LaRuGe in P4/nmm, #129 by r²SCAN => energy of formation -0.74 eV/atom
LiMnP in Imma, #74 by r²SCAN => largest atomic moment 3.87 μB, magnetisation 0.00 T, lead of parallel spins over the best other order -452 meV per magnetic atom